Calculated properties

formula; case; method; remark; result
clean amorphous Al2O3 surface; Cl atom (bonded to Al) of intact adsorbed AlCl3, areal coverage of 0.90 per square nanometer; r2SCAN ΔSCF on r2SCAN+rVV10 geometries; "not checked against measurements; one small patch, and a learned potential made the glass; partly dissociated, with a bond stretched by over 18%; a bond of the surface opens"; "ΔBE(Cl 2p3/2) vs. Cl bonded to Al in AlCl3(g) -1.50 eV; initial-state contribution to the Cl 2p3/2 core-level shift relative to Cl bonded to Al in gas-phase AlCl3 -0.74 eV; electronic relaxation part of the chlorine 2p3/2 XPS shift, referenced to Cl attached to Al in AlCl3 vapour -0.76 eV"
bare Ir(111); Cl atom (bonded to Nb) of intact adsorbed NbCl5, coverage 0.98 per nm²; RPBE ΔSCF on r2SCAN+rVV10 geometries; "not checked against measurements; a charge-transfer final state, so the main line may lie higher"; ΔEB(Cl 2p3/2) + Φ(adsorbate-free surface), relative to the average over 5 Cl bonded to Nb in gaseous NbCl5 -2.63 eV
pristine TiN(100); Cl atom (bonded to W) of intact adsorbed WOCl4, areal coverage of 0.86 per square nanometer; RPBE ΔSCF on r2SCAN+rVV10 geometries; "not checked against measurements; a charge-transfer final state, so the main line may lie higher"; ΔBE(Cl 2p3/2) vs. Cl bonded to W in WOCl4(g) (adsorbate-free surface work function Φ added) -5.29 eV
clean monoclinic HfO2(001) surface; "Cl atom (bonded to 2 Hf of the surface; Cl-surface Hf 2.54 to 2.76 Å) of reacted Si2Cl6 (split into Cl4Si2 (on O) and 2 × Cl (on Hf)), areal coverage of 0.95 per square nanometer"; PBEsol ΔSCF on r2SCAN+rVV10 geometries; "not checked against measurements; the surface is metastable, as it has a lower form; other products may be lower"; ΔBE(Cl 2p3/2) vs. Cl bonded to Si in Si2Cl6(g) -2.74 eV